When O interstitial in a TiN(111)-electroded amorphous HfO<sub>2</sub> stack with 5.2 extra O atoms per nm² of area (1.3 Å from the electrode's outer plane at interface 2, 8.6×10¹³ per cm²) is calculated with LAK (remark: one site in one model; the defect moves or rebonds away from this site; unstable Bader basins), the Bader electron transfer from the defect to the electrode is 0.04 and the Q<sub>Bader</sub>(O) is -1.43 e.